Computed values

GGA-PBE predicts that CrNiAs6P2 (P-31c, no. 163) has a cell volume per atom of 16.8 Å³ per atom.

DFT-LDA predicts that Sr2NbWO6 (P4/m, no. 83) (pressure: 8 GPa) has a cell volume per atom of 12.0 Å³ per atom.

GGA-PBEsol gives Pt10GaAlP2 (Pmmm, no. 47) (+3% [100] uniaxial strain) a cell volume per atom of 14.9 Å³ per atom.

PET-OMAD-S (machine-learned potential) predicts that Li2SrTa2S7 (I4/mmm, no. 139) has a cell volume per atom of 19.7 Å³ per atom.

GFN1-xTB (tight binding) predicts that GeSi3C3Sn (P3m1, no. 156) (pressure: 3 GPa) has a cell volume per atom of 13.6 Å³ per atom.

GGA-PBE predicts that InB2N2P (P3m1, no. 156) has a cell volume per atom of 11.4 Å³ per atom.

PET-OMat-S (machine-learned potential) gives Pt6ZnSn (P4/mmm, no. 123) (+2.4% [001] uniaxial strain) a cell volume per atom of 16.0 Å³ per atom.

DFT-LDA predicts that CdGa2SnO6 (P-6m2, no. 187) has a cell volume per atom of 12.3 Å³ per atom.